DFT results

Q: What does SCAN+rVV10 give for silver gallium ditelluride (Pmn2_1, orthorhombic)?
A: The density of states within about 0.4 eV of the Fermi level is 0.114 states/eV per atom.